Computed values

[r²SCAN+rVV10] a-Si0.5Ba0.25Zr0.25Ox (remark: a learned potential made the glass): mass density ρ_m = 3.943 g/cm^3, modulus of elasticity = 70.9 GPa, average cation CN = 5.50, average nearest-neighbor bond length = 2.195 Å, formation energy = -3.26 eV atom⁻¹
[r²SCAN+rVV10] a-Zn0.5Ge0.25W0.2Al0.05Ox (remark: a learned potential made the glass): mass density ρ_m = 5.364 g/cm^3, modulus of elasticity = 65.9 GPa, average cation CN = 4.51, average nearest-neighbor bond length = 1.899 Å, formation energy = -1.90 eV atom⁻¹
[r²SCAN+rVV10] amorphous Hf70Si30 oxynitride with 50% N (remark: a learned potential made the glass): mass density ρ_m = 8.046 g/cm^3, modulus of elasticity = 155 GPa, average cation CN = 5.33, average nearest-neighbor bond length = 2.040 Å, formation energy = -2.45 eV atom⁻¹
[r²SCAN] Co–Cu–Fe–B metallic glass (55 at.% Co, 7 at.% Cu, 7 at.% Fe and 31 at.% B) (remark: a learned potential made the glass): mass density ρ_m = 7.923 g/cm^3, average atomic coordination = 11.8, average nearest-neighbor bond length = 2.350 Å, formation energy = 0.00668 eV atom⁻¹
[r²SCAN+rVV10] a-Si0.62B0.23Na0.15Ox (remark: a learned potential made the glass): mass density ρ_m = 2.197 g/cm^3, modulus of elasticity = 38.3 GPa, average cation CN = 3.93, average nearest-neighbor bond length = 1.726 Å, formation energy = -2.81 eV atom⁻¹
[r²SCAN+rVV10] amorphous Si10Se90 (remark: a learned potential made the glass): mass density ρ_m = 3.963 g/cm^3, modulus of elasticity = 12.0 GPa, average atomic coordination = 2.20, average nearest-neighbor bond length = 2.336 Å, formation energy = -0.0604 eV atom⁻¹
[a learned potential] a-Si0.37La0.36Al0.2Ta0.07Ox: ρ_mass = 4.473 g/cm^3, total atom concentration = 69.65 atoms/nm³, average cation coordination = 5.366
[r²SCAN+rVV10] a-Sb–Te–Se–S (11 at.% Sb, 39 at.% Te, 43 at.% Se and 7 at.% S) (remark: a learned potential made the glass): mass density ρ_m = 5.131 g/cm^3, modulus of elasticity = 18.5 GPa, average nearest-neighbor bond length = 2.631 Å, formation energy = 0.0301 eV atom⁻¹
[r²SCAN+rVV10] amorphous Zr49Ti46Al5 oxide (remark: a learned potential made the glass): mass density ρ_m = 4.726 g/cm^3, modulus of elasticity = 128 GPa, average cation CN = 6.11, average nearest-neighbor bond length = 2.044 Å, formation energy = -3.47 eV atom⁻¹
[r²SCAN+rVV10] amorphous Pb50Ti44Te6 oxide (remark: a learned potential made the glass): mass density ρ_m = 6.605 g/cm^3, modulus of elasticity = 46.1 GPa, average cation CN = 5.23, average nearest-neighbor bond length = 2.210 Å, formation energy = -2.35 eV atom⁻¹
[r²SCAN+rVV10] a-Si-Y-O-N (cation ratio Si:Y = 76:24, N/(N+O) = 0.08) (remark: a learned potential made the glass): mass density ρ_m = 3.117 g/cm^3, modulus of elasticity = 78.4 GPa, average cation CN = 4.53, average nearest-neighbor bond length = 1.866 Å, formation energy = -2.97 eV atom⁻¹